r2SCAN predicts that the La-Ir-Pd compound La₂IrPd [Amm2, no. 38] has a ⟨V_Bader⟩(La) of 22.1 Å³, a ⟨V_Bader⟩(Ir) of 28.7 Å³ and a ⟨V_Bader⟩(Pd) of 25.5 Å³.
r2SCAN+rVV10 gives C₁₁H₈F₇N₂O₃PS [Pc, no. 7] a ⟨V_Bader⟩(C) of 9.5 Å³, a ⟨V_Bader⟩(H) of 5.3 Å³, a ⟨V_Bader⟩(P) of 2.6 Å³, a ⟨V_Bader⟩(O) of 17.7 Å³, a ⟨V_Bader⟩(N) of 11.0 Å³ and a ⟨V_Bader⟩(S) of 4.7 Å³.
r2SCAN predicts that the yttrium indium oxide Y₄In₂O [I4/mmm, no. 139] has a ⟨V_Bader⟩(Y) of 18.1 Å³, a ⟨V_Bader⟩(In) of 45.2 Å³ and a ⟨V_Bader⟩(O) of 13.7 Å³.
r2SCAN+rVV10 gives CsNbS4 [C2/c] a ⟨V_Bader⟩(Cs) of 38.3 Å³, a ⟨V_Bader⟩(Nb) of 12.7 Å³ and a ⟨V_Bader⟩(S) of 31.6 Å³.
r2SCAN predicts that the magnesium nickel arsenide Mg₆Ni₁₆As₇ [Fm3̄m, no. 225] has a ⟨V_Bader⟩(Mg) of 6.0 Å³, a ⟨V_Bader⟩(Ni) of 13.7 Å³ and a ⟨V_Bader⟩(As) of 16.8 Å³.
r2SCAN gives the sodium lead rhodium oxide Na₂PbRh₂O₆ [C2/m, no. 12] a ⟨V_Bader⟩(Na) of 8.3 Å³, a ⟨V_Bader⟩(Pb) of 15.2 Å³, a ⟨V_Bader⟩(Rh) of 12.4 Å³ and a ⟨V_Bader⟩(O) of 13.9 Å³.
r2SCAN predicts that the potassium calcium technetium nitride KCa₂TcN₄ [Pmn2₁, no. 31] has a ⟨V_Bader⟩(K) of 19.4 Å³, a ⟨V_Bader⟩(Ca) of 13.9 Å³, a ⟨V_Bader⟩(Tc) of 12.5 Å³ and a ⟨V_Bader⟩(N) of 19.6 Å³.
r2SCAN predicts that the gadolinium molybdenum nitride GdMoN₃ [C2/c, no. 15] has a ⟨V_Bader⟩(Gd) of 15.3 Å³, a ⟨V_Bader⟩(Mo) of 11.8 Å³ and a ⟨V_Bader⟩(N) of 16.0 Å³.